Simulation summary

crystal & symmetry & case & theory & remark & result \\
\hline
Sn3GeSi2N8 & R3m & neutral N vacancy (next to 1 Ge), 28-atom cell & hybrid DFT (HSE06) & - & calculated widest DOS gap near the Fermi level E$_{F}$ 0.751 eV; calculated energy gap between occupied and unoccupied states 0.000 eV \\
Al$_{9}$Mg$_{5}$ & #166 & - & mBEEF & - & near-Fermi-level density of states (DOS, window half-width ≈ 0.4 eV) 0.398 states/eV per atom \\
rutile SnO2 & P42/mnm & (101) surface, 10.7 Å film & rigid-ion Morse (force field) & - & surface energy 2.0 J/m^2 \\
BiCuSeTe & - & neutral Se on the Cu site in a sheet, 32-atom cell & DFT (r2SCAN) & doubtful & E$_{vac}$ − E$_{F}$ 4.8 eV \\
Au$_{2}$Sn$_{3}$ & #194 & - & hybrid DFT (HSE06) & - & near-Fermi-level density of states (DOS, window half-width ≈ 0.2 eV) 0.384 states/eV per atom \\
strontium scandate (SrSc$_{2}$O$_{4}$) & #227 & Sc-site Cd, 1 in 8 & DFT (r2SCAN) & - & energy of substitution 8.1 eV \\
Al$_{2}$PtYZn(100) slab & #107 & 6.1 Å film & DFT (PBEsol) & doubtful & near-Fermi-level density of states (DOS, window half-width ≈ 0.2 eV) 0.684 states/eV per atom \\
H$_{2}$S$_{2}$SeTh$_{2}$ & - & Se-site Te in a sheet, 1 in 4 & DFT (r2SCAN) & - & EA 4.3 eV \\
La3HfSb5 & P63/mcm & Y substituting for La, 1 in 12 & HISS & - & near-Fermi-level density of states (DOS, window half-width ≈ 0.4 eV) 0.241 states/eV per atom \\
LaMnF5 & C2/c & Sc substituting for La, 1 in 4 & DD-PBE0 & not the ground state & calculated widest DOS gap near the Fermi level E$_{F}$ 7.797 eV; calculated energy gap between occupied and unoccupied states 7.797 eV; net spin magnetization integrated over the cell 20 μ_B; maximum local spin moment 4.478 μ_B \\
HfRuSi(100) slab & #62 & 12.7 Å film & hybrid DFT (HSE06) & doubtful: it includes the strain energy of another functional's geometry & surface energy 2.9 J/m^2 \\
chalcopyrite silver gallium sulfide & - & Ag-site P, 1 in 10 & DFT (r2SCAN) & - & c-axis length 10.22 Å; mean distance between the dopant and its 4 nearest neighbours 2.516 Å; per-atom volume change ΔV/V$_{0}$ 0.208 % \\
BeNaP(100) slab & #129 & 9.4 Å film & vdW-DF3-opt1 & - & VBM depth below vacuum 3.8 eV \\
Sr4HgPb2 & R-3m & (11-20) surface, 8.5 Å film & DFT (r2SCAN) & - & VBM depth below vacuum 3.0 eV \\
C$_{6}$Cr$_{23}$ & #225 & Cr-site Cd (4-fold site), 1 in 23 & DFT (r2SCAN) & - & near-Fermi-level density of states (DOS, window half-width ≈ 0.4 eV) 0.815 states/eV per atom \\
magnesium chromite (MgCr$_{2}$O$_{4}$) & #141 & Cr-site Ni, 1 in 8 & DFT (PBEsol) & - & lattice parameter a 5.910 Å; c-axis length 8.131 Å; mean distance between the dopant and its 6 nearest neighbours 2.021 Å; per-atom volume change ΔV/V$_{0}$ -0.312 % \\